First-principles data

Formula; Space group; System; Functional; Remark; Result
polar orthorhombic (Pca21) HfO2 with La on 6.25% of the cation sites and P on 6.25% of the cation sites; -; stress-free, one quasi-random Hf28La2P2O64 cell; r2SCAN+rVV10; the polar phase is strongly distorted; "mass density ρ 9.622 g/cm³; effective polar optical phonon frequency 246 cm-1"
trigonal Ni2Al3; P-3m1, #164; randomly distributed substitutional F on Ni sites, Ni-site fraction 15%, overall site fraction 6.0/100; DFT-PBEsol; many defects may have changed form on relaxing; "ρ_calc 4.49 g/cm³; (V − V_perfect)/V_perfect at equal number of lattice sites (uncertainty ≥ 0.5 pp) 2.2 %"
solid Ta(C15H28N3)2(C3H9NSi)(NMe2) (C15H28N3 has SMILES CN(C)C(=NC1CCCCC1)[N-]C1CCCCC1, C3H9NSi has SMILES C[Si](C)(C)[N-2]); -; molecular crystal, space group P21/c, 4 formula units per primitive cell; rev-vdW-DF2; -; "ρ_calc 1.384 g/cm³; unit-cell length along the unique axis 23.746 Å"
solid Cd(diglyme)(hfac)2; -; molecular solid, space group: P-1, formula units per primitive cell: 4; rev-vdW-DF2; -; "ρ_calc 1.908 g/cm³; wavenumber of the lowest-lying optical phonon at the Brillouin zone center 13 cm-1"
solid Fe(C15H19)2 (C15H19 has SMILES CC(C)c1c[c-](C(C)C)c2ccccc12); -; molecular solid, space group: P21/c, formula units per primitive cell: 4; rev-vdW-DF2; -; "ρ_calc 1.293 g/cm³; unit-cell length along the unique axis 9.709 Å"
Ni3Al; Pm-3m; randomly placed Al atoms on Ni sites, 2.9 per 100 lattice sites, or 4% of the Ni sites, begun with parallel moments; DFT-PBEsol; -; "ρ_calc 7.54 g/cm³; (V − V_perfect)/V_perfect at equal number of lattice sites (uncertainty ≥ 0.5 pp) 1.1 %"
orthorhombic rhodium silicide (RhSi); Pnma, #62; disorder due to antisite defects, LRO parameter 0.50, ordered = 1, random = 0; DFT-PBEsol; "the lattice partly rebuilt itself on relaxing; a cell changed shape, which a film might not allow; not fully relaxed"; "ρ_calc 7.79 g/cm³; (V − V_perfect)/V_perfect at equal number of lattice sites (uncertainty ≥ 0.5 pp) 3.4 %"
crystalline Fe(C6H4NS)(C5H5); -; molecular crystal, orthorhombic, sp. gr. Pnma, 4 f.u. per unit cell; rev-vdW-DF2; -; "ρ_calc 1.696 g/cm³; shortest unit-cell edge 8.755 Å; second largest of the lattice parameters a, b and c 9.756 Å; largest lattice constant 11.147 Å; wavenumber of the lowest-lying optical phonon at the Brillouin zone center 31 cm-1"